First-principles data

Q: What does r2SCAN+rVV10 give for C17H12O3S in P2_1, monoclinic?
A: The mean atomic volume is 9.8 Å³/atom.

Q: What does DFT-r2SCAN give for V3Pd12Al in P4/mmm?
A: The mean atomic volume is 14.6 Å³/atom.

Task: estimate the DFT-r2SCAN result for Ba2Pt3Si5 in Ibam, orthorhombic.
Answer: ρλ product along the least favorable axis 35.8 ×10⁻¹⁶ Ω m²

Q: What does DFT-r2SCAN give for NiRuIr4 in Pmmm?
A: The Fermi-level density of states g(EF) in the presence of SOC is 0.98 per eV per atom and the cohesive energy per atom with spin-orbit coupling (SOC) is 6.04 eV per atom.